Calculated properties

r2SCAN+rVV10 predicts that the (10-14) surface of MgZnTeSe (R3m) has a γ_surf of 0.68 J m⁻². r2SCAN gives Zr2Co2Pb(211) surface (P4/mbm) a γ_surf of 1.69 J m⁻². r2SCAN+rVV10 gives KTl(CN)4 (I41/a) a bulk modulus of 14 GPa. r2SCAN predicts that Th5Rh2(010) surface (C2/c) has a workfunction of 3.24 eV.